Calculated properties

Calculations on CH3CNHCH3* dissociation to CH3CNHCH2* + H* at the (10-15) surface of ruthenium with RPBE//rev-vdW-DF2 yield an activation barrier from the adsorbed reactant of 0.91 eV. Calculations on Al(CH3)Br(ads) → AlBr(ads) + CH3(ads) on Mo(321) with r2SCAN+rVV10//rev-vdW-DF2 (remark: the same calculation in rev-vdW-DF2 missed its lab check; further bonds break past the saddle) yield an activation barrier from the adsorbed reactant of 0.10 eV.